WC predicts that the (010) facet of Ba2Sn [Pnma] (5.5 Å film) has an electron affinity of 1.76 eV.
DFT-PBEsol predicts that the (11-20) facet of hexagonal molybdenum phosphide (6.4 Å film) has a surface energy σ of 2.65 J m-2.
PET-OMAD-S (machine-learned potential) gives BaGe3 [R-3m] a volume per atom of 24.2 Å³/atom.
DFT-PBEsol gives the (11-20) surface of La2Ni2I [P-6m2] (8.1 Å film) a surface energy σ of 1.02 J m-2.
optB88-vdW gives the Se_{S} defect (site 1 of 4) in ordered Ta0.75Nb0.25S2 [Pmm2] (1 in 16) (remark: doubtful: it includes the strain energy of another functional's geometry) a substitution energy of 0.67 eV.
DFT (LDA) gives the (100) facet of ordered In0.5Ga0.5S0.5Te0.5 [Pmn2_1] (4.1 Å film) a computed smallest valence-to-conduction band gap at the same k-point of 0.932 eV.
DFT-HSE06 predicts that Ge2BiSbSe5 [Cm] has a computed band gap E_g of 0.36 eV.
RPBE predicts that the Mo_{W} defect in C11b tungsten disilicide (under -2.4% of biaxial strain in the (001) plane, 1 in 9) (remark: doubtful: it includes the strain energy of another functional's geometry) has a substitution energy of -0.50 eV.
DFT-PBEsol gives a neutral Zr vacancy in ZrVN2 [P-3m1] (under -4.5% of biaxial strain in the (0001) plane (on the ordered crystal's own axes), 36-atom cell, from the pure elements) a ΔE_f of 2.07 eV.
HSE06@PBE predicts that a nanosheet of ordered InSe0.5S0.5 [R3m] (4 layers) has a computed band gap E_g of 1.36 eV.
DFT-PBEsol predicts that P substituting for Te (site 2 of 2) in Cd6SSe3Te2 [P3m1] (1 in 6) (remark: doubtful) has a substitution energy of 1.15 eV.
DFT-r2SCAN predicts that Ti2SnO6 [C222] (remark: doubtful: it includes the strain energy of another functional's geometry) has an enthalpy of formation of -2.61 eV/atom.
DFT-PBE gives the (11-20) facet of CuSi2P3 [P3m1] (5.6 Å film) a surface energy σ of 0.46 J m-2.
rev-vdW-DF2 predicts that the (11-20) facet of CaCuP [P6_3/mmc] (8.1 Å film) has an electron affinity of 3.24 eV.
DFT-r2SCAN gives the (010) facet of Ga3AsSb2 [Imm2] (19.0 Å film) an ionisation energy of 4.74 eV.
DFT-PBE gives a film with its surfaces parallel to the (10-10) planes of magnesium telluride (MgTe) (about 12 Å thick, with S for the outermost Te) an electron affinity of 3.38 eV.
HSE06@PBE gives the (11-20) facet of Zn3STe2 [P3m1] (4.1 Å film) an ionisation energy of 6.17 eV.
HSE06@PBE predicts that the (100) facet of β-gallium oxide (11.9 Å film) has a computed band gap E_g of 3.97 eV. In experiments on bulk Ga2O3 (β, C2/m), the optical gap is 4.7 eV (single crystal, (100) face, UV transmission).
PET-MAD-S 1.6 (machine-learned potential) predicts that the Ga_{In}× defect (next to 4 As) in In2GaPAs2 [P3m1] (24-atom cell, from the pure elements) has a ΔE_f of -0.18 eV.
mBJ predicts that ordered Hf0.75Zr0.25O2 [I-42m] has a computed largest gap near E_F of 5.626 eV and a computed energy gap between occupied and unoccupied states of 5.626 eV.
DFT-HSE06 predicts that the (0001) facet of 4H-germanium [P6_3/mmc] (6.6 Å film, hydrogen-capped) has an electron affinity of 3.53 eV.
DFT-PBEsol predicts that OsRuAl4 [C2/m] has a shear modulus (VRH average) of 140.9 GPa, a Hill-averaged Young's modulus of 339.2 GPa, an isotropic Poisson ratio (VRH) of 0.204, a longitudinal sound speed in the polycrystalline material of 6.859 km s⁻¹, a transverse wave speed c_T in a polycrystalline solid of 4.184 km s⁻¹ and a Debye temperature (elastic) of 574.6 K.
revPBE+D3(BJ) predicts that the (010) facet of PbGeO4 [Cmmm] (3.4 Å film) (remark: doubtful: it includes the strain energy of another functional's geometry) has a surface energy σ of 1.40 J m-2.
HSE06@PBE predicts that a sheet of B4N3P [R-3m] (3 layers) has a computed band gap E_g of 3.86 eV.